Q: What does PBEsol give for RuPd2NiGe4 (No. 6)?
A: The E_form is -0.41 eV per atom.

Q: What does PBE+rVV10L give for Ag2GeO3 (No. 59) (remark: doubtful: it includes the strain energy of another functional's geometry)?
A: The E_form is -0.83 eV per atom.

Task: estimate the LAK result for AgSbSSe (No. 160) (remark: doubtful: it includes the strain energy of another functional's geometry).
Answer: E_form -0.18 eV per atom

Q: What does PET-OMat-S (machine-learned potential) give for BaCrSTe (Pmm2)?
A: The E_form is -0.99 eV per atom.

Q: What does r²SCAN+D3(BJ) give for WMo3S6Se2 (No. 8)?
A: The E_form is -0.96 eV per atom.

Task: estimate the revPBE result for A15 V3Au (Pm-3n) (remark: doubtful: it includes the strain energy of another functional's geometry).
Answer: E_form -0.01 eV per atom

Task: estimate the PET-OMat-S (machine-learned potential) result for ordered In0.6Al0.4As (No. 160).
Answer: E_form -0.31 eV per atom

Q: What does rev-vdW-DF2 give for Ge2GaSbTe5 (No. 8) (remark: doubtful: this method may have relaxed the cell to another structure than the given one)?
A: The E_form is -0.08 eV per atom.

Task: estimate the PBEsol result for Zr2FeCo3 (R-3m) (remark: doubtful: it includes the strain energy of another functional's geometry).
Answer: E_form -0.32 eV per atom

Q: What does PBE give for ordered SnS1.25Se0.75 (No. 8) (remark: doubtful: it includes the strain energy of another functional's geometry)?
A: The E_form is -0.41 eV per atom.

Q: What does PBE give for LaYO3 (No. 156) (remark: doubtful: it includes the strain energy of another functional's geometry)?
A: The E_form is -3.36 eV per atom.

Task: estimate the PBEsol result for CdAgCu (No. 74).
Answer: E_form 0.05 eV per atom